Ba2Rh2Si3Ge3 in C2, -1.5% [001] uniaxial strain / HSE06 / D(E) averaged from about 0.2 eV below to about 0.2 eV above EF: 0.347 states/eV per atom / elastic strain energy: 1.655 meV atom⁻¹ / applied uniaxial stress (σ > 0 for tension): -1.790 GPa
mercuric fluoride (HgF2) in Pnma / HSE06 / minimum optical phonon frequency ω_min at the Γ point (imaginary modes negative): 32.70 1/cm